First-principles data

- α-AlF3(01-12) with one added AlF3 unit, reaction Al(tfac)* + F* + Htfac(g) → Al(tfac)2* + HF(g) (tfac = trifluoroacetylacetonate) at the added Al atom (originally bonded to 5 F), 1.92 nm² cell: rev-vdW-DF2//r2SCAN+rVV10 (remark: not checked against measurements; a state may be metastable) ΔE_rxn for the ligand-uptake step -0.72 eV
- polar Pca2₁ HfO2 containing Mg on 6.25% of cation sites together with compensating O-site vacancies on 3.12% of O sites, (111) film at -2% biaxial strain, one quasi-random Hf30Mg2O62 cell, lowest unconstrained path found for polarization reversal in 32 formula units: HSE06 on r2SCAN+rVV10 geometries (remark: not checked against measurements) ferroelectric switching barrier 10.4 meV per formula unit
- CH3CH2I* → CH2CH2I* + H* on EtCp-precovered Rh(111) (1.9 EtCp/nm²), 1.57 nm² cell: harmonic transition-state theory on r2SCAN+rVV10//rev-vdW-DF2 (remark: the same calculation in rev-vdW-DF2 missed its lab check on clean surfaces' barriers; the barrier may be too high, as the path starts above the reactants' lowest state; any barrier to entering the layer is left out; only an estimate, as no saddle converged; the slab's lower magnetic state isn't used; may be too fast, as any rise to the separated fragments isn't counted; a reactant or product has no intact minimum; further bonds break past the saddle) log10 of the unblocked reaction probability per gas-surface encounter at 300 °C (no blocking by the layer) -0.2
- gaseous C5Me5H, name: pentamethylcyclopentadiene: binary-encounter-Bethe (BEB) theory on G0W0 levels//ωB97X-D3(BJ) (remark: not checked against measurements) σ_ion (total, electron impact, 50 eV) 26.2 Å², σ_ion (total, electron impact, 70 eV) 27.5 Å², σ_ion (total, electron impact, 100 eV) 26.5 Å², σ_ion (total, electron impact, 200 eV) 20.7 Å², σ_ion (total, electron impact, 500 eV) 12.0 Å², σ_ion (total, electron impact, 1000 eV) 7.25 Å²